Simulation summary

amorphous InGaZnO4 (cooled at 270 K/ps), mean spectrum of 8 random O atoms, defect-free, quenched sample 2, 1 eV broadening, energy scale calibrated to ZnO's measured peak; LAK with a full core hole on r2SCAN geometries (remark: not checked against measurements; a learned potential made the glass); O K-edge XAS peak cross-section (1st of 2 peaks) 0.91 Mb; σ_peak (O K-edge, 2nd of 2 peaks) 0.74 Mb